DFT results

Within LDA, rhombohedral Mg2CdZn2O5 (space group R3m) (uniaxial [11-20] strain of +2%, laterally clamped) is found to have a direction-averaged hole mass mh (harmonic mean) of 0.911 m0.
trigonal MgZn3S2Se2 (space group P3m1) was studied in optB88-vdW, where its direction-averaged hole mass mh (harmonic mean) equals 0.441 m0.
Within RPBE, monoclinic ScGaAl2O6 (space group Pm) is found to have a direction-averaged hole mass mh (harmonic mean) of 3.123 m0.
rhombohedral Cs2FCl (space group R-3m) was studied in PBE (remark: doubtful), where its direction-averaged hole mass mh (harmonic mean) equals 2.800 m0.
MgCd2SnO4 (space group Amm2) (+2% uniaxial strain along [010], other dimensions held) was studied in PBE+D3(BJ), where its direction-averaged hole mass mh (harmonic mean) equals 0.766 m0, its E(ε) − E(0) equals 0.301 meV/atom and its uniaxial stress (+ tensile, − compressive) equals 1.624 GPa.
Within SCAN, SnSiO4 (space group Cmmm) (-2% biaxial strain in the (001) plane) is found to have a direction-averaged hole mass mh (harmonic mean) of 1.365 m0.
monoclinic Cd6S3Se2Te (space group Cm) (-0.5% [001] uniaxial strain) was studied in PBE+D4, where its direction-averaged hole mass mh (harmonic mean) equals 0.254 m0.
monoclinic Al4P2AsSb (space group Cm) (keeping the Ga4P2AsSb lattice) was studied in PBE, where its direction-averaged hole mass mh (harmonic mean) equals 0.254 m0.
cubic Rb2KInF6 (space group Fm-3m) (biaxially strained by +2.4% in the (001) plane) was studied in r²SCAN, where its direction-averaged hole mass mh (harmonic mean) equals 2.353 m0, its E(ε) − E(0) equals 4.882 meV/atom and its average in-plane stress (σxx + σyy)/2 (tensile > 0) equals 2.001 GPa.
rhombohedral LaBiAl2O6 (space group R3) was studied in PBE, where its direction-averaged hole mass mh (harmonic mean) equals 2.416 m0.
orthorhombic AlB3N4 (space group Pmm2) was studied in PBE+D3(BJ) (remark: doubtful), where its direction-averaged hole mass mh (harmonic mean) equals 1.125 m0.
Within PBE, rhombohedral GeSi7C8 (space group R3m) (uniaxial [0001] strain of -3%, laterally clamped) is found to have a direction-averaged hole mass mh (harmonic mean) of 0.594 m0, an E(ε) − E(0) of 16.36 meV/atom and a uniaxial stress (+ tensile, − compressive) of -16.55 GPa.
Within PBE, cubic BaTiO3 (remark: doubtful: the differences between the cells may be largely numerical noise or rounding) is found to have a direction-averaged hole mass mh (harmonic mean) of 1.134 m0.
Within PBEsol, ZrSiO4 (space group I41/amd) (-0.75% uniaxial strain along [001]) (remark: doubtful: the differences between the cells may be largely numerical noise or rounding) is found to have a direction-averaged hole mass mh (harmonic mean) of 2.181 m0.
Within PBE, scheelite (CaWO4) (P = 6 GPa) (remark: doubtful) is found to have a direction-averaged hole mass mh (harmonic mean) of 2.099 m0.
AlB7P8 (space group Pmm2) was studied in r2SCAN+D3(BJ), where its direction-averaged hole mass mh (harmonic mean) equals 0.439 m0.